Q: What does hybrid DFT (HSE06) give for CaRuCu<sub>2</sub> (R3m, #160)?
A: The heat of formation is 0.23 eV atom⁻¹.

Task: estimate the r2SCAN+D3(BJ) result for ThSe2Cl2 (C2/m).
Answer: frequency of the lowest Γ-point optical mode (negative values denote imaginary frequencies) 32.17 cm-1

Q: What does DFT (r2SCAN) give for KCaI<sub>2</sub>Br (Cmcm, #63)?
A: The electron effective mass is 0.65 m0.

Task: estimate the DFT (LDA) result for Y<sub>2</sub>Ge (R-3m, #166).
Answer: mean density of states in a window of roughly ±0.2 eV centred on E<sub>F</sub> 1.204 states/eV per atom and mean Fermi speed 2.253 10⁵ m/s